DFT results

## amorphous oxide with a metal composition of In:Ga:Zn = 3:1:1, O atom (of a hydroxyl; neighbours Ga at 1.93 Å (which has 5 O), Ga at 2.11 Å (6 O), In at 2.62 Å (6 O); H at 0.982 Å; 0.98 Å from the defect) at interstitial H (charge +1; as a hydroxyl; nearest metals Ga at 2.4 Å, In at 2.6 Å, Ga at 2.6 Å, In at 2.9 Å and In at 2.9 Å)
r2SCAN ΔSCF results
remark: a learned potential made the glass; without the cell's charged background, about 0.2 eV higher per unit of positive charge
XPS chemical shift ΔEb of the O 1s level relative to its mean in the defect-free film: 1.14 eV

## Si4O5N2 on Si(001), O atom (bonded to 1 B at 1.37 Å and 1 Si at 1.66 Å with an angle of 144°; bonded to the added B; 5.4 Å into the amorphous Si4O5N2 from the interface) at a Si dangling bond (backed by two N and one O) with B in place of the Si (charge 0; 4.0 Å into the amorphous Si4O5N2 from the interface) in a stack
PBEsol ΔSCF on HSE06 geometries results
remark: atoms' shifts narrowly missed their lab check; one small model of the interface
oxygen 1s binding energy minus its average over the interior of the amorphous Si₄O₅N₂ lacking the defect: 0.33 eV
O 1s binding energy shift due to initial-state effects, relative to the line averaged over the interior of the amorphous Si₄O₅N₂ before the defect is introduced: 0.37 eV
core-hole relaxation contribution to the O 1s chemical shift vs. the defect-free a-Si₄O₅N₂ interior average: -0.04 eV